Relaxed structures from a DFT study of WSe2 (P63/mmc); 2H polytype, in tension along [0001]

They can include metastable forms, forms that only their symmetry keeps from distorting, and reference structures, such as a clean host or a free molecule. Many lattices were held, and may come from another functional.

The crystal (WSe2), relaxed in rev-vdW-DF2 with its tensile strain held at 1% and its other strains free:
{"group": "P6_3/mmc", "cell": {"a": 3.303, "c": 13.363}, "sites": [["Se", "4f", "1/3", "2/3", 0.6242], ["W", "2c", "1/3", "2/3", 0.25]]}

The crystal (WSe2), relaxed in rev-vdW-DF2 with its tensile strain held at 2.5% and its other strains free:
{"group": "P6_3/mmc", "cell": {"a": 3.301, "c": 13.561}, "sites": [["Se", "4f", "1/3", "2/3", 0.6259], ["W", "2c", "1/3", "2/3", 0.25]]}

The crystal (WSe2), relaxed in rev-vdW-DF2 with its tensile strain held at 5% and its other strains free:
{"group": "P6_3/mmc", "cell": {"a": 3.299, "c": 13.892}, "sites": [["Se", "4f", "1/3", "2/3", 0.6288], ["W", "2c", "1/3", "2/3", 0.25]]}

The crystal (WSe2), relaxed in rev-vdW-DF2 with its tensile strain held at 7.5% and its other strains free:
{"group": "P6_3/mmc", "cell": {"a": 3.298, "c": 14.223}, "sites": [["Se", "4f", "1/3", "2/3", 0.6315], ["W", "2c", "1/3", "2/3", 0.25]]}

The crystal (WSe2), relaxed in rev-vdW-DF2 with its tensile strain held at 10% and its other strains free:
{"group": "P6_3/mmc", "cell": {"a": 3.298, "c": 14.553}, "sites": [["Se", "4f", "1/3", "2/3", 0.6342], ["W", "2c", "1/3", "2/3", 0.25]]}

The crystal (WSe2), relaxed in rev-vdW-DF2 with its tensile strain held at 15% and its other strains free:
{"group": "P6_3/mmc", "cell": {"a": 3.298, "c": 15.215}, "sites": [["Se", "4f", "1/3", "2/3", 0.6393], ["W", "2c", "1/3", "2/3", 0.25]]}

The crystal (WSe2), relaxed in rev-vdW-DF2 with its tensile strain held at 13.75% and its other strains free:
{"group": "P6_3/mmc", "cell": {"a": 3.298, "c": 15.049}, "sites": [["Se", "4f", "1/3", "2/3", 0.6381], ["W", "2c", "1/3", "2/3", 0.25]]}

The crystal (WSe2), relaxed in rev-vdW-DF2 with its tensile strain held at 13.13% and its other strains free:
{"group": "P6_3/mmc", "cell": {"a": 3.298, "c": 14.967}, "sites": [["Se", "4f", "1/3", "2/3", 0.6374], ["W", "2c", "1/3", "2/3", 0.25]]}

The crystal (WSe2), relaxed in rev-vdW-DF2 with its tensile strain held at 12.81% and its other strains free:
{"group": "P6_3/mmc", "cell": {"a": 3.298, "c": 14.925}, "sites": [["Se", "4f", "1/3", "2/3", 0.6371], ["W", "2c", "1/3", "2/3", 0.25]]}

The crystal (WSe2), relaxed in rev-vdW-DF2 with its tensile strain held at 12.5% and its other strains free:
{"group": "P6_3/mmc", "cell": {"a": 3.298, "c": 14.884}, "sites": [["Se", "4f", "1/3", "2/3", 0.6368], ["W", "2c", "1/3", "2/3", 0.25]]}

The crystal (WSe2), relaxed in rev-vdW-DF2 with its tensile strain held at 11.35% and its other strains free:
{"group": "P6_3/mmc", "cell": {"a": 3.298, "c": 14.732}, "sites": [["Se", "4f", "1/3", "2/3", 0.6356], ["W", "2c", "1/3", "2/3", 0.25]]}

The crystal (WSe2), relaxed in rev-vdW-DF2 with its tensile strain held at 11.92% and its other strains free:
{"group": "P6_3/mmc", "cell": {"a": 3.298, "c": 14.807}, "sites": [["Se", "4f", "1/3", "2/3", 0.6362], ["W", "2c", "1/3", "2/3", 0.25]]}
